amorphous niobium titanium tellurium oxide (Nb0.35Ti0.07Te0.58O2.175); r²SCAN+rVV10 (remark: a learned potential made the glass); harmonic phonon specific heat at 100 K: 0.187 J g⁻¹ K⁻¹; harmonic phonon specific heat at 150 K: 0.271 J g⁻¹ K⁻¹; harmonic phonon specific heat at 200 K: 0.334 J g⁻¹ K⁻¹; harmonic phonon specific heat at 250 K: 0.382 J g⁻¹ K⁻¹; harmonic phonon specific heat at room temperature: 0.416 J g⁻¹ K⁻¹; harmonic phonon specific heat at 400 K: 0.462 J g⁻¹ K⁻¹
a-Te-Se-Ge (35 at.% Se and 6 at.% Ge, balance Te); r²SCAN+rVV10 (remark: a learned potential made the glass); harmonic phonon specific heat at 100 K: 0.186 J g⁻¹ K⁻¹; harmonic phonon specific heat at 150 K: 0.208 J g⁻¹ K⁻¹; harmonic phonon specific heat at 200 K: 0.218 J g⁻¹ K⁻¹; harmonic phonon specific heat at 250 K: 0.223 J g⁻¹ K⁻¹; harmonic phonon specific heat at room temperature: 0.226 J g⁻¹ K⁻¹; harmonic phonon specific heat at 400 K: 0.228 J g⁻¹ K⁻¹